Computed values

At the LAK level, trigonal ScGe₂InTe₅ (space group P3m1) (remark: doubtful: it includes the strain energy of another functional's geometry) shows an E_f of -0.38 eV atom⁻¹. At the PET-OMat-S (machine-learned potential) level, cubic Ru₃HgC (space group Pm3̄m) (using the Fe₃HgC cell parameters) shows a softest optical mode frequency at q = 0 (negative if unstable) of 96.36 cm^-1.